With DFT-r2SCAN, we obtain for a (001)-oriented film of Y2GeSb (slab thickness of about 8 Å, indexed in the ordered cell, Y atoms nearest the surface replaced with Sc) a DOS near E_F (about ±0.2 eV) of 0.460 states/eV per atom.